Simulation summary

According to HSE06, ZrCo2Al (P4/mmm) (P4/mmm order with 33% unlike pairs) has a density of states within about 0.4 eV of the Fermi energy of 0.466 states/eV per atom.